| crystal | symmetry | case | theory | remark | result |
|---|---|---|---|---|---|
| methyl-terminated amorphous SiO2 with residual OH (2.8 Si-CH3 and 1.4 OH per nm²), a model of SiOCH | - | p-toluidine adsorbed, 1.45 nm² cell | HSE06-D3(BJ)//r2SCAN+rVV10 | not checked against measurements; one patch of a glass that a learned potential made; the slab may have a lower form | molecular E_ads, negative for exothermic adsorption -1.15 eV |
| a regular O atom near the interface of amorphous HfO2 on amorphous In3GaZn2O8 | - | 1.1 Å into the amorphous HfO2 from interface 1, total charge +1, reaction: O-H → H on another O, sought towards the channel's middle | r2SCAN + harmonic transition-state theory | one path at one site in one model; an end point may not be fully relaxed; only H's modes are counted; no tunnelling; not checked against measurements | forward-rate isotope ratio, H over D, at T = 125 °C 3.7; forward-rate isotope ratio, H over D, at T = 400 °C 2.4; hydrogen/deuterium rate ratio of the back reaction at 125 °C 3.6; hydrogen/deuterium rate ratio of the back reaction at 400 °C 2.4 |
| polar orthorhombic (Pca21) Hf0.5Zr0.5O2 with La on 6.25% of the cation sites and compensating vacancies on 1.56% of the O sites | - | (111) film at +2% biaxial strain, one quasi-random Hf15Zr15La2O63 cell, single domain, axis 1 the long one and 3 along the polarization as counted from fluorite | DFT (PBEsol) | not checked against measurements | stress-form piezoelectric constant (e33) -1.48 C/m²; stress-form piezoelectric constant (e31) -2.62 C/m²; stress-form piezoelectric constant (e32) -2.14 C/m²; stress-form piezoelectric constant (e15) -0.41 C/m²; stress-form piezoelectric constant (e24) 0.71 C/m² |
| amorphous HfO2 sandwiched between TiN(001) electrodes | - | Ti atom (bonded to 1 O at 2.05 Å and 5 N at 2.08 to 2.12 Å; bonded to the added O; 2.1 Å into the electrode from the electrode's outer plane) at O on N's site (in the electrode's outer plane) in a stack | LAK ΔSCF on r2SCAN geometries | atoms' shifts narrowly missed their lab check; one small model of the interface; the stack has a lower, rebuilt form | binding energy of the titanium 2p3/2 core level from the Fermi energy, calibrated using one experimental line 455.08 eV; Ti 2p core-electron binding energy (CEBE) minus its mean inside the electrode without the defect 0.02 eV |
| anatase TiO2 | - | vacancy-H pair (v_Ti–H_i), charge -3, C1 symmetry, local vibrational mode: the 2nd highest of 2, a bend or wag of H across its bond to O | DFT (r2SCAN) | - | harm. freq. 979 cm-1; harmonic vibrational frequency with ¹⁸O substituted for ¹⁶O at an O site 0.99 Å from the defect H atom 975 cm-1 |
| amorphous indium gallium zinc oxide with an atomic ratio of In:Ga:Zn = 3:1:2 | - | In atom (bonded to 5 O; 4.00 Å from the defect) at an O vacancy (charge 0; the missing O was bonded to 2 In and 1 Ga; nearest metals In at 1.7 Å, In at 1.9 Å, Ga at 2.3 Å, In at 3.3 Å and In at 3.7 Å) | HSE06 on r2SCAN geometries | such values missed their lab check, which had only other elements; a learned potential made the glass; it may ionize in a larger cell | nuclear quadrupole interaction constant C_Q(¹¹⁵In) -218 MHz |
| Ru(0001) surface with a monolayer of hydrogen adsorbed at fcc hollow sites | - | Br atom (bonded to 3 Ru of the surface) of adsorbed atomic Br, coverage 0.99 per nm² | PBEsol ΔSCF on r2SCAN+rVV10 geometries | not checked against measurements; a bond of the surface opens | ΔBE(Br 3d5/2) vs. Br bonded to H in HBr(g) (adsorbate-free surface work function Φ added) -3.24 eV |
| α-Al2O3(0001), hydroxylated, 15.3 bridging OH groups/nm² | - | reaction O-H* + RuCp2 → O-Ru(C5H5)* + CpH (first ligand exchange), 1.37 nm² cell | HSE06-D3(BJ)//r2SCAN+rVV10 | not checked against measurements | E_ads before reaction (negative = bound) -0.93 eV; overall reaction energy, from separated reactants to separated products 1.66 eV; energy of reaction from isolated reactants to isolated products, at the best site identified 1.41 eV; pre-desorption reaction energy, from separated reactants to adsorbed products 2.63 eV |
| wurtzite BeO | P63mc | C on Be's site, charge +2, no free-carrier scattering, averaged over directions | HSE06 (partly with r2SCAN force constants) + T-matrix and Boltzmann transport | the same calculation in r2SCAN missed its lab check on dopants that give free carriers; the defect's scattering is probably a little low | lattice contribution to the thermal conductivity at 300 K with 1 × 10¹⁷ defects per cm³ 382 W m-1 K-1; κ_lat(300 K) at a defect concentration of 1×10¹⁸ cm⁻³ 376 W m-1 K-1; lattice heat conductivity for 1 × 10¹⁹ defects per cubic centimeter at 300 K 327 W m-1 K-1; lattice heat conductivity for 1 × 10²⁰ defects per cubic centimetre at 300 K 188 W m-1 K-1; κ_lat(300 K) at a defect concentration of 1×10²¹ cm⁻³ 90.3 W m-1 K-1 |
| one Sn atom filling a single Al vacancy 2.2 Å beneath the Al/Ir-terminated (110) facet of IrAl | - | - | BEEF-vdW on rescaled rev-vdW-DF2 geometries | the same calculation in rev-vdW-DF2 missed its lab check on pure metals | formation energy of substitutional Sn on the Al site (relative to bulk solid α-Sn and Al) 2.52 eV; E_seg (vs. equivalent site 4.4 Å deep, negative when this site is preferred) -0.37 eV |
| amorphous In-Ga oxide (In:Ga = 2:1) | - | O atom (bonded to 2 In and 1 Ga at 1.91 to 2.19 Å), defect-free, quenched sample 1 | r2SCAN with semicore states | such values missed their lab check; a learned potential made the glass | electric quadrupole coupling constant C_Q of the O-17 nucleus 4.54 MHz |
| the reaction TiBr2* + H* → TiBr* + HBr* on Si-terminated C49-TiSi2(021) (axes a < c < b) | - | - | RPBE//rev-vdW-DF2 | - | barrier height from the separately adsorbed reactants 1.32 eV |
| hydroxylated m-ZrO2(-111) slab with 4.5 bridge-bonded OH per nm² of surface | - | C atom (in C5HF6O2; bonded to 3 F and C; one of 2 alike) of reacted hexafluoroacetylacetone (enol) (split into C5HF6O2 (on Zr) and H (on O)), coverage 0.75 per nm² | r2SCAN ΔSCF on r2SCAN+rVV10 geometries | not checked against measurements; other products may be lower | ΔEB(C 1s) relative to the free Hhfac molecule's C bonded to 3 F and C (non-H neighbours at 1.32, 1.34, 1.35 and 1.54 Å) -1.31 eV; initial-state part of the C 1s shift (relative to C bonded to 3 F and C in gaseous Hhfac, 1.32, 1.34, 1.35 and 1.54 Å from its heavy neighbours) -0.15 eV; final-state (screening) part of the C 1s shift (relative to C bonded to 3 F and C in gaseous Hhfac, 1.32, 1.34, 1.35 and 1.54 Å from its heavy neighbours) -1.16 eV |
| Rh | Fm-3m, no. 225 | exchange of a solute Zr atom with a neighboring Rh vacancy, 2.69 Å jump with fractional vector 0, 0.5, 0.5 | LAK + a wind-force scattering model | the same calculation in r2SCAN missed its lab check; its sign is often wrong in transition metals | electromigration wind-force coefficient K, Z*_wind × ρ, with j parallel to the jump vector (negative = force in the direction of electron flow) 60 μΩ·cm |
| β-Ga2O3 | C2/m, no. 12 | F in an interstitial position, in the lowest form on its migration path | DFT (PBEsol) | not checked against measurements | min eig(Pij), elastic dipole tensor, q = -1, EF − E_VBM = 0 (positive for expansion) 8.1 eV; intermediate principal double-force moment of the defect (elastic dipole, positive = expansive), charge -1, Fermi level at the top of the valence band 10.4 eV; maximum eigenvalue of the elastic dipole tensor Pij for q = -1 and EF = E_VBM (positive = expansive) 13.8 eV |
| amorphous HfO2 with 6.7×10¹⁴ OH/cm² | - | reaction O-H* + Hf(NEtMe)4 → O-Hf(NEtMe)3* + HNEtMe (Hf(NEtMe)4 = tetrakis(ethylmethylamido)hafnium) at a full inhibitor layer of butylphosphonic acid (bound by BuPO3H2 + OH* → PC4H10O3* + H2O; 3.3 per nm²), less one molecule per cell,, 1.19 nm² cell, gas at 10 Pa | transition-state theory on HSE06-D3(BJ)//r2SCAN+rVV10 | not checked against measurements; one patch of a glass that a learned potential made; with estimated vibrations | log₁₀ of the net reaction rate per surface site (s⁻¹) at 150 °C, side reactions ignored 2.2; log₁₀ of the net reaction rate per surface site (s⁻¹) at 250 °C, side reactions ignored 0.9; log₁₀ of the net reaction rate per surface site (s⁻¹) at 350 °C, side reactions ignored -0.4 |
| the aqueous reaction H3PO4 + Si(OSiH3)3(OP(O)(OH)2) → Si(OSiH3)2(OP(O)(OH)2)2 + SiH3(OH) | - | undissociated molecules at 1 mol/L in pure water, no explicit solvent | ωB97M-V/SMD//B3LYP-D4 | checked against only a few measurements | free energy of reaction ΔGr (T = 25 °C) -2.9 kJ mol⁻¹; reaction energy (electronic, no ZPE or thermal corrections) -11.9 kJ mol⁻¹ |
| Mo(110)/Cu(111) (bcc/fcc) contact with an interlayer of 2.6 O atoms per nm² | - | listed from the bottom up, matched at 11:14 surface cells, strained by up to 1.7%, each crystal's close-packed rows turned from the last one's by 4° | LAK + Landauer transport | the same calculation in r2SCAN missed its lab check on sharp joins of pure metals; an idealized interface | specific resistance 1.27 fΩ m²; ⟨R⟩ for electrons impinging from the bottom Mo lead 58.1 %; average reflection probability R for electrons incident from the upper Cu side 58.7 %; ballistic Landauer conductance per unit area 0.4612 ×10¹⁵ S/m² |
| neutral B atom interacting with a neutral Ir atom in vacuum | - | lowest electronic state found, relative to the separate atoms | scalar-relativistic CCSD(T) | not checked against measurements; lacks spin-orbit coupling, which matters here | interatomic potential at 0.7 Å 192.7 eV; interatomic potential at 0.8 Å 112.7 eV; interatomic potential at 0.9 Å 64.99 eV; interatomic potential at 1 Å 35.97 eV; interatomic potential at 1.1 Å 18.79 eV; interatomic potential at 1.2 Å 8.468 eV |
| bare (100)-oriented silicon surface with asymmetric dimers in a primitive (2×2) pattern | - | Br atom (in Br3Ti; bonded to Ti, and to Si of the surface; one of 2 alike) of reacted TiBr4 (split into Br3Ti (on Si) and Br (on Si)), coverage 0.85 per nm² | r2SCAN on r2SCAN+rVV10 geometries | other products may be lower | Br Bader charge (ground state) -0.61 e; Br Bader charge (core-hole state, incl. hole charge) 0.00 e; screening electrons gained by the adsorbate with the core hole (Bader count, which overstates charge transfer) 0.30 |
| amorphous In-Ga-Zn oxide (In:Ga:Zn = 1:3:2) | - | O atom (of a hydroxyl; neighbours Ga at 1.84 Å (which has 4 O), Zn at 2.15 Å (4 O), In at 2.64 Å (5 O); H at 0.994 Å; 0.99 Å from the defect) at interstitial H (charge -1; as a hydroxyl; nearest metals Ga at 2.3 Å, Zn at 2.6 Å, Ga at 2.7 Å, Zn at 2.9 Å and Zn at 3.3 Å) | DFT (r2SCAN) | not checked against measurements; a learned potential made the glass; metals trap two of the electrons, and in HSE06 such forms are almost never as stable as charge +1; without the cell's charged background, about 0.2 eV higher per unit of positive charge; with the core hole its sign may differ | initial-state O 1s core-level binding energy shift relative to the O average in the defect-free film -0.03 eV; defect-induced initial-state shift in the O 1s binding energy of the same atom 0.04 eV |
| gaseous TaCl5 | - | 10 Pa in 100 Pa of N2 | unimolecular rate theory on ωB97M(2)//PBE0-D3(BJ) | the same calculation in ωB97M-V missed its lab check on main-group rates | log10 of the upper limit to the total single-step unimolecular decomposition rate in s⁻¹ at 100 °C -31.6; log10 of the upper limit to the total single-step unimolecular decomposition rate in s⁻¹ at 200 °C -21.3; log10 of the upper limit to the total single-step unimolecular decomposition rate in s⁻¹ at 300 °C -14.5; log10 of the upper limit to the total single-step unimolecular decomposition rate in s⁻¹ at 400 °C -9.9; temperature at which the upper bound on the total single-step unimolecular decomposition rate constant reaches 0.01 s⁻¹ 720 °C |
| the gas-phase reaction GaMe2Ph → GaMe2 + Ph | - | - | a collision-limit estimate on r2SCAN-D4//PBE0-D3(BJ) | not checked against measurements | common logarithm of an upper bound on the high-pressure-limit rate constant in s⁻¹ at 200 °C -17.9; common logarithm of an upper bound on the high-pressure-limit rate constant in s⁻¹ at 300 °C -11.4; common logarithm of an upper bound on the high-pressure-limit rate constant in s⁻¹ at 400 °C -6.8 |
| zinc-blende InP | F-43m | interstitial P, in its lowest form at each charge | DFT (r2SCAN) | - | min eig(Pij), elastic dipole tensor, q = -1, EF − E_VBM = 0 (positive for expansion) 6.9 eV; intermediate principal double-force moment of the defect (elastic dipole, positive = expansive), charge -1, Fermi level at the top of the valence band 10.1 eV; maximum eigenvalue of the elastic dipole tensor Pij for q = -1 and EF = E_VBM (positive = expansive) 13.4 eV |
| gas-phase dissociative ionization e⁻ + InH3(NHMe2) → InH3 + HNMe2⁺ + 2 e⁻ | - | - | B2GP-PLYP-D3(BJ)//ωB97X-D3(BJ) | not checked against measurements | thermochemical onset at 0 K 9.12 eV |
| InGaZnO4 in the amorphous phase | - | O atom (bonded to 1 In, 1 Ga and 1 Zn; 2.47 Å from the defect) at interstitial H (charge -1; as a hydroxyl; nearest metals Zn at 2.4 Å, Zn at 2.5 Å, In at 2.6 Å, Zn at 3.0 Å and Ga at 3.4 Å) | HSE06 on r2SCAN geometries | such values missed their lab check; a learned potential made the glass; metals trap two of the electrons, and in HSE06 such forms are almost never as stable as charge +1 | electric quadrupole coupling constant C_Q of the O-17 nucleus 4.66 MHz |
| gas-phase dissociation Ni(dmamp)2⁺ → Ni(dmamp)⁺ + dmamp | - | dmamp: 1-dimethylamino-2-methyl-2-propoxo | ωB97M-V//ωB97X-D3(BJ) | not checked against measurements | dissociation energy at 0 K 4.53 eV |
| reaction B(SiCl3)Cl2(g) + e⁻ → B(SiCl3)Cl(g) + Cl⁻(g) | - | - | PBE0-D3(BJ)//ωB97X-D3(BJ) | not checked against measurements | thermochemical onset at 0 K 1.50 eV |
| Ge–Si bond cleavage by aqueous OH⁻ in Ge(OSiH3)2(SiH3)-SiH3 (a cluster model of SiGe beneath its native oxide) | - | 3 further explicit waters, etchant at 1 mol/L, associative path | r2SCAN-D4/SMD//B3LYP-D4 | this method missed its lab check; no saddle was found, so a constrained structure stands in for it | ΔG of TS2 vs. separated reactants (Ge–Si cleavage, 25 °C) 72.0 kJ mol⁻¹ |
| gaseous AlHMeCl | - | name: chlorohydrido(methyl)aluminium | B2GP-PLYP-D3(BJ)//ωB97X-D3(BJ) | not checked against measurements | adiabatic electron affinity 0.39 eV; vertical photodetachment energy of the anion 1.32 eV |
| amorphous indium gallium zinc oxide with an atomic ratio of In:Ga:Zn = 4:2:3 | - | O atom (bonded to 3 In and 1 Ga; 2.77 Å from the defect) at an O vacancy holding two H (charge 0; as two H on metals; the missing O was bonded to 4 In; nearest metals In at 2.1 Å, In at 2.2 Å, In at 2.6 Å, In at 2.6 Å and In at 3.3 Å) | DFT (r2SCAN) | such values missed their lab check; a learned potential made the glass; the sign means little, as η is near 1 | electric quadrupole coupling constant C_Q of the O-17 nucleus 1.71 MHz; EFG tensor asymmetry 0.93 |
| pristine Cu(111) | - | C atom (bonded to 3 H and Al; one of 2 alike) of intact adsorbed AlMe2F, coverage 1.14 per nm² | r2SCAN+rVV10 | - | shortest C–H bond length 1.09 Å; largest bond length d(C–H) 1.10 Å; r(C-Al) 1.97 Å; height relative to the topmost heavy atom of the surface before adsorption 3.0 Å |